gaseous TeCl(SMe), name: chloro(methanethiolato)tellurium by ωB97M-V//ωB97X-D3(BJ) → tellurium 5p content of the orbital vacated by vertical electron removal 80 %, chlorine 3p content of the orbital vacated by vertical electron removal 12 %, rms radius of the hole orbital for vertical ionization 1.8 Å
gaseous TeCl(NHMe), name: chloro(methylamido)tellurium by ωB97M-V//ωB97X-D3(BJ) → tellurium 5p content of the orbital vacated by vertical electron removal 84 %, chlorine 3p content of the orbital vacated by vertical electron removal 13 %, rms radius of the hole orbital for vertical ionization 1.7 Å
gaseous TeMe(SH), name: methyl(sulfanyl)tellurium by ωB97M-V//ωB97X-D3(BJ) → tellurium 5p content of the orbital vacated by vertical electron removal 92 %, hydrogen 1s content of the orbital vacated by vertical electron removal 4 %, rms radius of the hole orbital for vertical ionization 1.7 Å
gaseous Te(CF3), name: (trifluoromethyl)tellurium by ωB97M-V//ωB97X-D3(BJ) → tellurium 5p content of the orbital vacated by vertical electron removal 96 %, rms radius of the hole orbital for vertical ionization 1.6 Å
gaseous TeF3, name: tellurium trifluoride by ωB97M-V//ωB97X-D3(BJ) → tellurium 5p content of the orbital vacated by vertical electron removal 74 %, fluorine 2p content of the orbital vacated by vertical electron removal 24 %, rms radius of the hole orbital for vertical ionization 1.6 Å
gaseous Te(SiMe3)F, name: fluoro(trimethylsilyl)tellurium by ωB97M-V//ωB97X-D3(BJ) → tellurium 5p content of the orbital vacated by vertical electron removal 88 %, fluorine 2p content of the orbital vacated by vertical electron removal 6 %, rms radius of the hole orbital for vertical ionization 1.7 Å
gaseous TeCl3, name: tellurium trichloride by ωB97M-V//ωB97X-D3(BJ) → tellurium 5p content of the orbital vacated by vertical electron removal 54 %, chlorine 3p content of the orbital vacated by vertical electron removal 42 %, rms radius of the hole orbital for vertical ionization 2.0 Å
gaseous Te(iPr)2, name: diisopropyltellurium by ωB97M-V//ωB97X-D3(BJ) → tellurium 5p content of the orbital vacated by vertical electron removal 95 %, rms radius of the hole orbital for vertical ionization 1.7 Å
gaseous TeCl2, name: tellurium dichloride by ωB97M-V//ωB97X-D3(BJ) → tellurium 5p content of the orbital vacated by vertical electron removal 78 %, chlorine 3p content of the orbital vacated by vertical electron removal 22 %, rms radius of the hole orbital for vertical ionization 1.8 Å
gaseous Te(vinyl)Cl, name: chloro(vinyl)tellurium by ωB97M-V//ωB97X-D3(BJ) → tellurium 5p content of the orbital vacated by vertical electron removal 76 %, carbon 2p content of the orbital vacated by vertical electron removal 16 %, chlorine 3p content of the orbital vacated by vertical electron removal 8 %, rms radius of the hole orbital for vertical ionization 1.9 Å
gaseous TeCl(SH), name: chloro(sulfanyl)tellurium by ωB97M-V//ωB97X-D3(BJ) → tellurium 5p content of the orbital vacated by vertical electron removal 81 %, chlorine 3p content of the orbital vacated by vertical electron removal 13 %, rms radius of the hole orbital for vertical ionization 1.8 Å